half-Heusler ErAuSn in F-43m | r²SCAN+SOC | density of states N(E) averaged over approximately E_F ± 0.2 eV: 1.658 states/eV per atom | largest local magnetic moment (spin contribution): 2.726 μ_B | largest single-atom μ_orb (magnitude): 1.072 μ_B
(010) monoclinic SnBiSe₃ surface in P2₁/m, no. 11, t_film = 4.0 Å | MS1 (remark: doubtful: it includes the strain energy of another functional's geometry) | surface formation energy: 0.2 J m⁻²
Cu2GeS3 in Imm2, Na substituting for Ge, 1 in 5 | r2SCAN meta-GGA | a: 3.751 Å | lattice constant b: 11.18 Å | length of lattice vector c: 5.332 Å | mean dopant–neighbour distance over the 4 closest atoms: 2.590 Å | change in average atomic volume: 1.823 %
TlFeBr4 in Pnna, (001) surface, 15.2 Å film | DFT (PBEsol) (remark: not the ground state) | ionization potential: 6.5 eV
tetragonal Ba₂AgZn₃Sb₄ in P-4m2, no. 115 | HSE06 hybrid DFT | elastic stiffness coefficient c44: 29.94 GPa | Poisson's ratio (Voigt–Reuss–Hill average): 0.332
L12 TiPd₃, Si_{Pd}, 1/24 substitution | r2SCAN meta-GGA | density of states N(E) averaged over approximately E_F ± 0.4 eV: 1.018 states/eV per atom
trigonal NbW₂SnS₈ in P3m1, no. 156, V_{S}[0] (site 1 of 8), 36-atom cell, μ_i = μ_i(pure element) | rVV10 | formation energy: 3.7 eV
diamond-cubic Ge, Mo_{Ge}, 1/54 substitution | PBE0 (remark: doubtful: the step to a band edge, which was taken from another method's bands, may not hold here) | theoretical maximum bandgap in the neighbourhood of the Fermi energy: 1.609 eV | theoretical occupied-unoccupied gap: 1.609 eV
monoclinic CaMgLa₄S₆ in P2/m, no. 10 | r2SCAN meta-GGA | a: 7.046 Å | lattice constant b: 4.052 Å | length of lattice vector c: 10.06 Å | density ρ: 4.697 g/cm3 | average nearest-neighbour interatomic distance: 2.804 Å | angle between the a and c axes of the conventional cell: 90.04 deg
Co2PtNi3 in C2/m, neutral Pt vacancy, 36-atom cell | DFT (PBEsol) | avg. 1NN radial relaxation around the defect (+ outward, − inward): -0.065 Å | maximum host-atom displacement: 0.079 Å
rhombohedral CaZn₂TeO₆ in R3, no. 146 | SevenNet-0 (machine-learned potential) | cell volume per atom: 12 A^3/atom
trigonal Sn₂Sb₂Se₅ in P-3m1, no. 164, Se_{Sb}[0], 36-atom cell, μ_i = μ_i(pure element) | r²SCAN+rVV10 | formation energy: 1.2 eV
hexagonal TiCrAs in P-62m, no. 189, P_{As} (next to 6 Cr and 3 Ti), 1/9 substitution | DFT-LDA (remark: doubtful: it includes the strain energy of another functional's geometry) | substitution energy E_sub: -1.5 eV
PtMn in P4/mmm, Ta substituting for Mn, 1 in 16 | TM (remark: doubtful: the run may have ended in a false, metastable or unconverged electronic or spin state) | density of states N(E) averaged over approximately E_F ± 0.4 eV: 0.509 states/eV per atom
monoclinic Sr₃IrO₆ in P2₁/c, no. 14, V_{O}[0] (site 3 of 3), simulation box of 40 atoms | r²SCAN+D3(BJ)-ATM (remark: not the ground state) | theoretical maximum bandgap in the neighbourhood of the Fermi energy: 0.217 eV | theoretical occupied-unoccupied gap: 0.000 eV
Zr8Cu2FeNi in P422 | HISS | density of states N(E) averaged over approximately E_F ± 0.4 eV: 0.715 states/eV per atom | E_mix (ref. Zr₄CuNi and Zr₄CuFe, both I422): 4.381 meV atom⁻¹
FePt₂, (10-10) film, about 13 Å thick, with ruthenium in place of the outermost iron | HISS | net magnetic moment μ: 1.4 μ_B/atom
orthorhombic AuInTe₂ in Pbcn, no. 60, V_{Au}[0], 32-atom cell, μ_i = μ_i(pure element) | HSE06+D3(BJ) (remark: doubtful: it includes the strain energy of another functional's geometry) | formation energy: 1.1 eV
monoclinic ordered Mg₀.₂₅Cd₀.₂₅Zn₀.₅O in P2/m, no. 10, In_{Cd}, 1/4 substitution | r2SCAN meta-GGA | a: 5.362 Å | lattice constant b: 3.113 Å | length of lattice vector c: 5.410 Å | mean dopant–neighbour distance over the 6 closest atoms: 2.190 Å | change in average atomic volume: 1.200 %
monoclinic TiNb₃Co₇Cu in Cm, no. 8, V_{Nb}[0] (next to 9 Co, 3 Cu, 3 Nb and 1 Ti), simulation box of 36 atoms | r2SCAN meta-GGA | avg. 1NN radial relaxation around the defect (+ outward, − inward): -0.060 Å | maximum host-atom displacement: 0.541 Å
orthorhombic La₃Ga₃Al₈ in Immm, no. 71, Ge_{Ga} (12-fold site), 1/9 substitution | r2SCAN meta-GGA | a: 4.475 Å | lattice constant b: 10.22 Å | length of lattice vector c: 12.89 Å | mean dopant–neighbour distance over the 12 closest atoms: 3.125 Å | change in average atomic volume: 0.094 %
orthorhombic Y₂AuZn₃Ga₄ in C222, no. 21 | r²SCAN+SOC | density of states N(E) averaged over approximately E_F ± 0.4 eV: 0.297 states/eV per atom
tetragonal Ba₄ZnAl in P4/mmm, no. 123, Arᵢ[0], 24-atom cell, μ_i = μ_i(pure element) | r2SCAN meta-GGA | formation energy: 1.4 eV
triclinic ordered Ge₁.₅Si₅.₅C in P1, no. 1, P_{C} (next to 4 Si), 1/4 substitution | DFT-LDA (remark: doubtful: it includes the strain energy of another functional's geometry) | substitution energy E_sub: -1.5 eV
tetragonal Ca₂BeN₂ in I4/mmm, no. 139, O_{N}, 1/10 substitution | AM05 (remark: doubtful: it includes the strain energy of another functional's geometry) | substitution energy E_sub: -2.6 eV
orthorhombic Al₁₀Ge₂O₁₉ in Cmc2₁, no. 36, P_{O} (site 15 of 15), 1/38 substitution | r²SCAN+D3(BJ) | M_tot per cell: 1 μ_B | largest local magnetic moment (spin contribution): 0.398 μ_B
orthorhombic ordered Zr₀.₅Ti₀.₅PtSi in Pmc2₁, no. 26, Cu_{Pt} (next to 2 Pt, 4 Si, 4 Ti and 2 Zr), 1/8 substitution | OFR2 | density of states N(E) averaged over approximately E_F ± 0.4 eV: 0.428 states/eV per atom
BaTiNiAs2 in I-4m2, neutral Ni-on-Ti antisite, 25-atom cell | HSE06 hybrid DFT | theoretical maximum bandgap in the neighbourhood of the Fermi energy: 0.480 eV | theoretical occupied-unoccupied gap: 0.480 eV | largest local magnetic moment (spin contribution): 0.870 μ_B
orthorhombic Al₄NP₃ in Amm2, no. 38 | r2SCAN meta-GGA | a: 3.675 Å | lattice constant b: 7.389 Å | length of lattice vector c: 10.37 Å
W3Mo2S7Se3 in Cm, sheet, 2 layers | DFT-LDA (remark: doubtful) | EA: 4.0 eV
monoclinic ordered Y₂PTe₀.₅Se₀.₅ in C2/m, no. 12 | MS-PBEl | density of states N(E) averaged over approximately E_F ± 0.4 eV: 0.366 states/eV per atom
Heusler MgNi2In in Fm-3m, (110) surface, 6.5 Å film | r2SCAN meta-GGA | average nearest-neighbour interatomic distance: 2.565 Å | slab thickness between the outermost nuclei: 4.625 Å | shortest nearest-neighbor distance: 2.449 Å